Task: estimate the hybrid DFT (HSE06) result for Sr2CuSi [R3m] (remark: doubtful: it includes the strain energy of another functional's geometry).
Answer: ΔEf -0.30 eV atom⁻¹